DFT results

1. monoclinic VUNaO5 (C2/c): r2SCAN+U formation enthalpy -2.84 eV/atom
2. tetragonal BiAg2SbTe4 (I-4m2): r2SCAN+rVV10 Re εr at 633 nm wavelength -0.13, Im(ε) at 633 nm 28
3. Li3AlH6 (R-3): DFT-r2SCAN EFG Vzz (Li) -0.048 ×10²¹ V/m², electric field gradient asymmetry η at the lithium nucleus 0.64, Li quadrupolar coupling constant CQ (absolute value) 0.047 MHz, highest NQR transition frequency for Li 0.025 MHz
4. tetragonal ZnNiYSi2 (I-4m2): DFT-r2SCAN bulk modulus B 125 GPa
5. cubic Pu3RbF10 (Fm-3m): DFT-r2SCAN atomic volume 15.9 Å^3/atom
6. rhombohedral SnAs2Po4 (R-3m): r2SCAN+rVV10 worst-axis ρ0λ 245 ×10⁻¹⁶ Ω m²
7. Fe8Co2Si (C2/m): DFT-r2SCAN magnetic moment 2.21 μB/atom
8. tetragonal CeMnAs2O8 (I-4m2): r2SCAN+U atomic volume 12.9 Å^3/atom